Calculated properties

- tetragonal Ca$_{2}$MgGa$_{3}$Al$_{4}$ (space group #115), point defect $\mathrm{Al_{Ca}}^{0}$, 30-atom cell: DFT (PBEsol) electronic DOS in a window of about ±0.4 eV centered on the Fermi energy 0.313 states/eV per atom